Computed values

When MgPb2Zn5Te8 [P3m1] is calculated with DFT (PBE), the atomic volume is 34 Å³/atom.
We ran r2SCAN meta-GGA on AlWN2 [P-6m2, #187] and found that its calculated bandgap is 0.0 eV.
We ran DFT (PBEsol) on BaCaHf2O6 [P4/mmm, #123] and found that its lowest Γ-point phonon frequency excluding acoustic modes (imaginary reported as negative) is -140.9 cm-1.
We ran SevenNet-0 (machine-learned potential) on InScSe3 [P63/mmc] and found that its arithmetic mean of the Voigt and Reuss shear moduli is 7.73 GPa, its VRH Young's modulus is 22.14 GPa, its elastic stiffness coefficient c11 is 67.68 GPa, its elastic stiffness coefficient c12 is 65.99 GPa, its elastic stiffness coefficient c13 is 33.16 GPa and its elastic stiffness coefficient c33 is 94.76 GPa.
When cristobalite-type BPO4 [I-4, #82] (+1% uniaxial strain along [100], other dimensions held) is calculated with DFT (PBE), the m_e* is 0.58 m₀.
When Sc3NiBC3 [Cm, #8] is calculated with DFT (PBE), the calculated bandgap is 0.0 eV.
We ran MACE-MPA-0 (machine-learned potential) on Hg6SSe4Te [P3m1] (remark: without LO-TO splitting) and found that its top zone-centre optical mode is 221 cm-1.
When YGaN2 [R-3m] is calculated with DFT (PBEsol), the formation energy from the elements is -0.9 eV/atom.
We ran DFT (PBEsol) on Au2PdIn [P4/mmm] (-1% biaxial strain in the (001) plane) (remark: without LO-TO splitting) and found that its top zone-centre optical mode is 163 cm-1.
When HfZrTi2Si4 [Pm, #6] is calculated with r2SCAN meta-GGA, the D(E) averaged from about 0.2 eV below to about 0.2 eV above E_F is 0.252 states/eV per atom.
When PdNi [P-3m1, #164] (-1% biaxial strain in the (0001) plane) is calculated with MACE-MPA-0 (machine-learned potential), the atomic volume is 13 Å³/atom.
We ran DFT (PBEsol) on Ba2ZrTiO6 [P4/mmm, #123] (+2% uniaxial strain along [001]) and found that its m_e* is 0.60 m₀.